Computed values

crystal; case; theory; remark; Hirshfeld spin population on the Br atom; Hirshfeld spin population on the I atom
gaseous CCl2BrI⁺; doublet, cation of: bromodichloroiodomethane; ωB97X-D3(BJ); the ion is at best metastable; 0.34; 0.64